Calculated properties

1. Na2MoCl4F2 (C2/m): PBEsol (remark: doubtful: the cell and its end members may not have kept one structure) mixing enthalpy with respect to P-31m Na2MoF6 and P-31m Na2MoCl6 0.284 meV per atom